First-principles data

Cd$_{3}$Zn$_{2}$S$_{4}$Te (R3m) was studied in mBJ, where its theoretical VBM–CBM gap equals 1.6 eV.

Within HSE, Au$_{3}$Sn$_{6}$BiSb$_{2}$ (C2/m) (+1.5% uniaxial strain along [001], other dimensions held) is found to have a theoretical VBM–CBM gap of 0.0 eV.